| formula | case | method | remark | length of the new Si-H bond in the product [Å] |
|---|---|---|---|---|
| F-terminated α-quartz SiO₂(0001) (9.7 F/nm²) | etch step (*O)2SiF2 + H(g) → (*O)SiHF2 + *O• (H• breaking the Si-O back bond, from the Si side), in-plane cell area of 1.44 nm² | r2SCAN+rVV10 | - | 1.46 |
| amorphous Si₃N₄ surface bearing 4.3 fluorine atoms and 4.3 NH groups per square nanometer | etch step (*N)3SiF + H(g) → (*N)2SiHF + *N• (H• breaking the Si-N back bond, from the Si side), initial-state d(Si–F) = 1.58 Å, d(Si–N) = 1.73, 1.77, 1.80 Å, broken bond 1.80 Å, 1.16 nm² surface cell | r2SCAN+rVV10 | its edge-sharing tetrahedra may be unusually reactive; one patch of a glass that a learned potential made; one site of one small amorphous model; the surface is metastable, as it has a lower form | 1.46 |